Compound; Space group; Case; Theory; Remark; Result; observed
ZrCoSi; Pnma; substitutional germanium on the silicon site (GeSi), Ge doping level: 25%; HSEsol; -; mean density of states in a window of roughly ±0.4 eV centred on EF 0.447 states/eV per atom; -
(010) IrPdSi2 surface; Pmc2_1; film thickness 12.1 Å; BEEF-vdW; doubtful; workfunction 4.56 eV; -
(110) Y3Co2Ni surface; P4/mmm; film thickness 9.4 Å; HSE12s; -; "mean density of states in a window of roughly ±0.2 eV centred on EF 0.495 states/eV per atom; electron spin polarization in an energy window around EF 27.09 %; highest spin magnetic moment among all atomic sites 1.935 Bohr magnetons"; -
ordered SrSe0.8Te0.2; I4/m; substitutional arsenic on the selenium site (AsSe), 1 out of 16; DFT-HSE06; -; "lattice parameter a 10.06 angstrom; cell length c 6.383 angstrom; mean dopant-site bond length (CN = 6) 3.205 angstrom; change in average atomic volume 0.318 %"; -
(110) FePd4 surface; I4/m; film thickness 8.6 Å; DFT-r2SCAN; -; workfunction 4.59 eV; -
Zr2TiO6; P4_2/mnm; -; DFT-HSE06; -; calculated direct band gap 4.322 eV; -
Ba4AsSe2; Cmcm; -; MACE-MPA-0 (machine-learned potential); -; bulk modulus B 32 GPa; -
MgHfNiCu; F-43m; -; DFT (LDA); -; "mean density of states in a window of roughly ±0.2 eV centred on EF 0.723 states/eV per atom; mean carrier speed at the Fermi energy 4.299 10⁵ m/s"; -
TaMo2; I4/mmm; neutral Ta vacancy, 27-atom cell; DFT-PBEsol; -; mean density of states in a window of roughly ±0.4 eV centred on EF 0.654 states/eV per atom; -
(11-20) SrZnGa surface; P6_3/mmc; film thickness 6.8 Å; DFT-r2SCAN; -; E_surf 0.92 J m-2; -
MgLaSn; I4/mmm; neutral tin vacancy (VSn), 30 atoms per supercell; DFT-HSE06; -; mean density of states in a window of roughly ±0.4 eV centred on EF 0.447 states/eV per atom; -
Ga4NP3; Cm; S substituting for P (site 6 of 6), 1 in 12; DFT-r2SCAN; -; "lattice parameter a 12.21 angstrom; b lattice parameter 3.726 angstrom; cell length c 12.73 angstrom; mean dopant-site bond length (CN = 4) 2.430 angstrom; change in average atomic volume 0.628 %"; -
Sc3Pd2Ni; P4/mmm; neutral nickel vacancy (VNi), 24 atoms per supercell; DFT-HSE06; -; mean density of states in a window of roughly ±0.4 eV centred on EF 0.536 states/eV per atom; -
TiAl5; C2/m; -; PBEsol+DMFT; -; "largest long-lived d-shell local moment in the paramagnetic state 0.322 Bohr magnetons; largest instantaneous d-electron local moment 1.702 Bohr magnetons; quasiparticle mass enhancement factor m*/mb 1.164"; -
ordered Ga0.25Al0.75As; R3m; -; DFT-PBEsol; -; "calculated widest band gap in the vicinity of the Fermi level 1.169 eV; calculated highest occupied to lowest unoccupied eigenvalue gap 1.169 eV"; Ga0.25Al0.75As (alloy, F-43m): band gap 2.0 eV (300 K, indirect, Schottky barrier photoresponse)
(100) Pd2Au8Al surface; C2/m; film thickness 13.8 Å; DFT-PBEsol; -; workfunction 4.94 eV; -